Cs2LiMnH6 (#164) was studied in DFT-PBEsol, where its lowest zone-center optical phonon frequency (negative if imaginary) equals 46.36 cm⁻¹.

Na2HfF6 (#162) was studied in DFT-r2SCAN (remark: doubtful), where its hole effective mass (harmonic mean over directions) equals 8.990 mₑ.

U2NBiTe2 (#115) was studied in DFT-r2SCAN, where its cell volume per atom equals 25.9 Å³ per atom.

MgCdB4 (#47) was studied in DFT-PBEsol, where its cell volume per atom equals 10.1 Å³ per atom.